DFT results

At the binary-encounter-Bethe (BEB) theory on Hartree-Fock orbitals with an ωB97M-V threshold level, gaseous GeH2(NMe2) (name: (dimethylamido)dihydridogermanium) (remark: not checked against measurements) shows a Maxwellian electron-impact ionization rate coefficient at Te = 2 eV of 6.3e-16 m³/s, a Maxwellian electron-impact ionization rate coefficient at Te = 3 eV of 3.6e-15 m³/s, a Maxwellian electron-impact ionization rate coefficient at Te = 5 eV of 1.9e-14 m³/s and a Maxwellian electron-impact ionization rate coefficient at Te = 10 eV of 8.9e-14 m³/s.
At the ωB97M-V/C-PCM//B3LYP-D4 with no outer waters level, the aqueous equilibrium [Cu(H2O)4]⁺ + C2H3N3 ⇌ [Cu(C2H3N3)(H2O)2]⁺ + 2 H2O (ligand, in any protonation state: 1,2,4-triazole) (remark: the same calculation in ωB97M-V/SMD missed its lab check) shows a log stability constant (log₁₀ K) at 25 °C of 4.9.